Simulation summary

ZrNi$_3$B (space group #221); PBEsol; enthalpy of formation: -0.35 eV atom⁻¹
Ca6Se3TeS2 (space group C2/m); PET-OMAD-S (machine-learned potential); frequency of the lowest Γ-point optical mode (negative values denote imaginary frequencies): 67.31 1/cm
Ca$_2$Si$_3$O$_8$ (space group #12), at the lattice parameters of Ca$_2$Ge$_3$O$_8$; HSE06; computed bandgap: 5.57 eV
ordered InP$_{0.4}$As$_{0.6}$ (space group #44); GFN1-xTB (tight binding); cell volume per atom: 27.4 Å³/atom
V$_4$SiC$_2$P (space group #187); PBEsol; frequency of the lowest Γ-point optical mode (negative values denote imaginary frequencies): 151.0 1/cm; ab-plane electron-phonon resistivity at room temperature: 28.08 μΩ cm; ρ$_{ph}$(300 K) along c: 31.78 μΩ cm; electron-phonon mass enhancement parameter λ: 0.497; electronic mean free path at room temperature: 4.045 nm
Ti2Zn3Ga (space group Pmm2); MACE-MPA-0 (machine-learned potential); Hill shear modulus: 76.61 GPa; isotropic Young's modulus in the Voigt–Reuss–Hill (VRH) scheme: 186.7 GPa; Poisson's ratio from the Hill-averaged bulk and shear moduli: 0.218; aggregate compressional wave velocity V$_P$: 5.680 km/s; transverse elastic wave velocity in the polycrystal: 3.410 km/s; θ$_D$ from the mean sound velocity: 453.5 K
CaGa$_3$Ge (space group #8); r²SCAN; cell volume per atom: 20.7 Å³/atom
Ni2AuIn (space group P4/mmm); PET-OMat-S (machine-learned potential); cell volume per atom: 14.8 Å³/atom